| Formula | Symmetry | Functional | Result |
|---|---|---|---|
| InGaAlN3 | Cm, #8 | GGA-PBEsol | Voigt–Reuss–Hill shear modulus 88.51 GPa; Young's modulus (Voigt–Reuss–Hill average) 226.8 GPa; isotropic Poisson ratio (VRH) 0.281; empirically estimated Vickers hardness 13.36 GPa; longitudinal acoustic velocity (polycrystalline average) 7.125 km/s |
| Mg3IrNi2In3 | P-62m, #189 | MACE-MPA-0 (machine-learned potential) | Voigt–Reuss–Hill shear modulus 32.50 GPa; Young's modulus (Voigt–Reuss–Hill average) 85.39 GPa; C11 135.3 GPa; C12 60.91 GPa; C13 54.02 GPa; C33 93.07 GPa |
| Fe4Si3Ge | Im-3m | PET-OMat-S (machine-learned potential) | Voigt–Reuss–Hill shear modulus 109.5 GPa; Young's modulus (Voigt–Reuss–Hill average) 282.6 GPa; ω_max(Γ) of the simulation cell 366.3 1/cm; energy relative to the composition-weighted average of FeSi and FeGe in their Pm-3m forms 29.26 meV per atom; isotropic Poisson ratio (VRH) 0.290; longitudinal acoustic velocity (polycrystalline average) 7.133 km/s |
| Zr8Si3Ge | P422 | MACE-MPA-0 (machine-learned potential) | Voigt–Reuss–Hill shear modulus 76.50 GPa; Young's modulus (Voigt–Reuss–Hill average) 189.3 GPa; ω_max(Γ) of the simulation cell 227.2 1/cm; energy relative to the composition-weighted average of Zr2Si and Zr2Ge in their I4/mcm forms 3.016 meV per atom; isotropic Poisson ratio (VRH) 0.237; longitudinal acoustic velocity (polycrystalline average) 5.948 km/s |
| Pb5CdS6 | P-3m1, #164 | SevenNet-l3i5 (machine-learned potential) | Voigt–Reuss–Hill shear modulus 20.38 GPa; Young's modulus (Voigt–Reuss–Hill average) 54.57 GPa; C11 77.53 GPa; C12 46.26 GPa; C13 44.63 GPa; C33 81.62 GPa |
| PdSnSe4 | C2/m, #12 | rVV10 | Voigt–Reuss–Hill shear modulus 17.93 GPa; Young's modulus (Voigt–Reuss–Hill average) 47.55 GPa; isotropic Poisson ratio (VRH) 0.326 |
| AgSbS | C2/m | GGA-PBEsol | Voigt–Reuss–Hill shear modulus 16.07 GPa; Young's modulus (Voigt–Reuss–Hill average) 42.49 GPa; isotropic Poisson ratio (VRH) 0.322; longitudinal acoustic velocity (polycrystalline average) 3.094 km/s; polycrystalline shear wave velocity 1.587 km/s; θD^el 186.9 K |
| YCuC2 | Amm2, #38 | MACE-MPA-0 (machine-learned potential) | Voigt–Reuss–Hill shear modulus 69.46 GPa; Young's modulus (Voigt–Reuss–Hill average) 178.1 GPa; isotropic Poisson ratio (VRH) 0.282; longitudinal acoustic velocity (polycrystalline average) 6.261 km/s; polycrystalline shear wave velocity 3.449 km/s; θD^el 492.5 K |